Calculated properties

crystal; space group; case; method; remark; result
HfPt4Se10; No. 164; -; SOGGA; -; density of states N(E) averaged over approximately EF ± 0.4 eV 0.233 states/eV per atom
gahnite (zinc aluminate); -; Se_Zn defect, 1/4 substitution; vdW-DF-cx; doubtful: it includes the strain energy of another functional's geometry; energy of substitution 5.46 eV
HgYb; No. 221; (110) slab, d_slab = 13.0 Å; PET-OMat-S (machine-learned potential); -; surface energy 0.84 J/m2
MgSbZr; No. 129; (100) slab, d_slab = 10.8 Å; r²SCAN+rVV10; -; surface energy 1.36 J/m2
ordered Mn2Ga0.5Al2.5; No. 12; -; PBEsol; -; "density of states N(E) averaged over approximately EF ± 0.2 eV 0.575 states/eV per atom; near-EF spin polarization -14.15 %; highest spin moment of any atom 2.273 Bohr magnetons"
AuCu6Pt; No. 123; Ni_Pt defect, 1/4 substitution; HSE06; -; density of states N(E) averaged over approximately EF ± 0.4 eV 0.183 states/eV per atom
Zn3SSeTe; Pm; neutral Se vacancy (site 1 of 2), 24-atom cell, from the pure elements; AM05; doubtful: it includes the strain energy of another functional's geometry; E_form 3.50 eV
Fe5CoPt4; Pmmm; (110) surface, 4.3 Å film; optB88-vdW; -; vacuum work function 4.78 eV
Nb2W6Mo3; C2/m; (100) surface, 14.2 Å film; BEEF-vdW; -; vacuum work function 4.39 eV
TaWS4; R3m; As substituting for S (site 4 of 4), 1 in 16; HSE06+D3(BJ); -; density of states N(E) averaged over approximately EF ± 0.4 eV 0.264 states/eV per atom
MoSe3Te5W3; No. 8; Ta_W defect (site 2 of 3), 1/6 substitution; r²SCAN+rVV10; doubtful: the moment doesn't fit the electron count, so bands are partly filled on this k-mesh; "total spin moment ms of the cell 0.750 Bohr magnetons; highest spin moment of any atom 0.166 Bohr magnetons"
CrCo5; Cm; (010) surface, 4.9 Å film; optB88-vdW; doubtful; vacuum work function 4.36 eV
A15 InNb3; -; Al_In defect, 1/8 substitution; r²SCAN+D3(BJ); -; energy of substitution -0.69 eV
GdPt2Si2; No. 129; (100) slab, d_slab = 8.3 Å; HSE06; -; net magnetization 1.41 μ_B/atom
InGaNAs; Pmc21; (110) surface, 16.4 Å film; PBEsol; -; calculated Eg^dir 0.376 eV
La2CoAlO6; R-3; (11-20) surface, 10.7 Å film; HSE06; -; electron affinity 3.65 eV
Nb5OSe; No. 65; -; optB88-vdW; -; density of states N(E) averaged over approximately EF ± 0.4 eV 0.721 states/eV per atom
PdNi3; P4/mmm; (110) surface, 7.3 Å film; PBEsol; -; surface energy 2.23 J/m2
Al2Cu2STe3; No. 5; -; HSE06; -; average volume per atom 25.1 Å3/atom
tetragonal barium peroxide; -; (100) slab, d_slab = 20.8 Å; HSE06; -; "mean nearest-neighbour distance 1.869 Å; distance between the top and bottom atomic planes of the slab 18.94 Å; shortest interatomic distance 1.466 Å"
MnSb4Se7; No. 12; O_i (q = 0) defect, cell size N_atoms = 36; r2SCAN; "not the ground state; doubtful: the moment doesn't fit the electron count, so bands are partly filled on this k-mesh"; "total spin moment ms of the cell 13.5 Bohr magnetons; highest spin moment of any atom 4.389 Bohr magnetons"
tetradymite-type Bi2SeTe2; -; C_Se defect, 1/7 substitution; MACE-MPA-0+D3(BJ) (machine-learned potential); -; energy of substitution 4.96 eV
AsSc2; No. 129; (100) slab, d_slab = 11.8 Å; HSE06; -; calculated Eg 0.00 eV
OSc4Y; No. 63; In_Y defect, 1/4 substitution; MACE-MPA-0 (machine-learned potential); -; energy of substitution -1.41 eV
BeCdSe2; No. 122; (110) slab, d_slab = 4.0 Å; HSEsol; -; VBM depth below vacuum 6.83 eV
silicon phosphide; -; 2D form; HSE06; -; "calculated widest gap in the density of states around EF 2.126 eV; calculated E_LUMO − E_HOMO 2.126 eV"
Nb2WMo3; Cmmm; -; PET-OMAD-S (machine-learned potential); -; formation energy from the elements -0.09 eV/atom
Hf2NiAs; P21/m; -; r2SCAN; -; density of states N(E) averaged over approximately EF ± 0.4 eV 0.587 states/eV per atom
As4Cu3MgSr2; No. 115; Vac_Cu (q = 0) defect (5-fold site), 40-atom cell, μi = μi(pure element); PET-OMat-S (machine-learned potential); -; E_form 0.28 eV
CuB2SnO6; P-1; neutral Cu-on-B antisite, 30-atom cell; PBEsol; -; "total spin moment ms of the cell 3 Bohr magnetons; highest spin moment of any atom 0.659 Bohr magnetons"
LaMgSn; No. 139; (100) slab, d_slab = 9.1 Å; HSE06; -; calculated Eg 0.00 eV
As3Ga2In2P; No. 5; C_P defect, 1/4 substitution; r2SCAN; -; "length of lattice vector a 12.84 Å; lattice parameter b 5.791 Å; cell length c 5.784 Å; average bond length at the dopant site (4 nearest neighbors) 2.129 Å; atomic volume change ΔΩ/Ω0 -2.895 %"